Task: estimate the rev-vdW-DF2 result for the reaction PhEt* + O* → cyclo[C(CHCH3)CHCHCHCHCH]* + OH* on Ru(10-11) (PhEt: ethylbenzene).
Answer: C-H separation at the saddle point for the dissociating bond 1.48 angstrom, H-O bond length in the transition state (forming bond) 1.28 angstrom, ν_imag of the transition state (magnitude, slab frozen) 1455 cm⁻¹, Bader charge on the adsorbate in the transition state (net) -1.17 e and ZPE difference between transition state and initial state -0.15 eV

Q: What does rev-vdW-DF2 give for the dissociation of adsorbed CH2CH into adsorbed CH2C and H on Ir(211)?
A: The C-H separation at the saddle point for the dissociating bond is 1.36 angstrom, the ν_imag of the transition state (magnitude, slab frozen) is 451 cm⁻¹, the Bader charge on the adsorbate in the transition state (net) is -0.28 e and the ZPE difference between transition state and initial state is -0.13 eV.